Computed values

- PbFeF6 (space group Fm-3m): PBEsol+DMFT maximum long-time d-shell magnetic moment in the paramagnetic phase 4.651 Bohr magnetons, largest instantaneous d-shell magnetic moment 4.691 Bohr magnetons
- CdBe3S2Se2 (space group R3m): WC (remark: doubtful: it includes the strain energy of another functional's geometry) enthalpy of formation -0.78 eV atom⁻¹
- InMgCa (space group P4/nmm): PET-OMAD-S (machine-learned potential) lowest ω_opt(Γ) (< 0 if imaginary) 71.86 cm⁻¹
- InKFr2H2F4 (space group I4/mmm): DFT-PBEsol arithmetic mean of the Voigt and Reuss shear moduli 14.77 GPa, Hill-averaged Young's modulus 37.99 GPa, second-order elastic constant C11 57.47 GPa, second-order elastic constant C12 27.04 GPa, second-order elastic constant C13 14.99 GPa